Calculated properties

formula; symmetry; method; result
Ge2Pt3; Pnma; r2SCAN; ε1 at 633 nm -1.3
Ta5W2; R-3m; r2SCAN; ε1 at 633 nm 0.54
AlBaF6; R-3m; r2SCAN; ε1 at 633 nm 1.0
NbW5; Cmmm; r2SCAN; ε1 at 633 nm -0.99
TaW; C2/m; r2SCAN; ε1 at 633 nm -0.88
F12Hg4Ra; Im-3m; r2SCAN; "ε1 at 633 nm 0.25; imaginary part of the dielectric function at 633 nm 0.43"
tetragonal Fe2B; I4/mcm; r2SCAN; ε1 at 633 nm 2.3
Sr5In3; I4/mcm; r2SCAN; "ε1 at 633 nm -4.9; imaginary part of the dielectric function at 633 nm 17"
Co4Fe3Ge2; P-3m1; r2SCAN; ε1 at 633 nm 2.4
Ta5W4; I4/mmm; r2SCAN; ε1 at 633 nm 0.74
Fe13Si3; Pm-3m; r2SCAN; ε1 at 633 nm -2.0
B6Ta2V3; Cmmm; r2SCAN; ε1 at 633 nm 0.51